| Compound | Case | Functional | Remark | Electron work function [eV] | measured |
|---|---|---|---|---|---|
| BaSi2 | (010)-oriented slab, thickness ≈ 8 Å, Sr substituted for the outermost Ba | SCAN+rVV10 | - | 3.90 | - |
| 2H-Au | (11-20)-oriented surface, t_film = 4.3 Å | HSE03 | doubtful | 5.17 | Au (Fm-3m): work function 5.2 eV (approximate value) |